{"compound": "Zn(C2H5) on the (0001) surface of ruthenium precovered with 11.8 oxygen atoms per nm²", "system": "periodic surface cell of 1.02 square nanometres", "method": "rev-vdW-DF2", "shortest Zn–Ru bond length between adsorbate and surface [Å]": 2.70, "internal Zn-C bond length of the adsorbate [Å]": 1.95, "internal C-H bond length of the adsorbate [Å]": 1.10, "length of the C–C bond in the adsorbed state [Å]": 1.53}